Calculated properties

With r2SCAN meta-GGA, we obtain for rhombohedral Cd1 Pb4 Se2 Te3 (R3m) a m$_{h}$* (harmonic average over directions) of 0.238 m_e.
Calculations on monoclinic As2 Be1 (C2/c) (at 8 GPa) with revTPSS yield a m$_{h}$* (harmonic average over directions) of 0.171 m_e.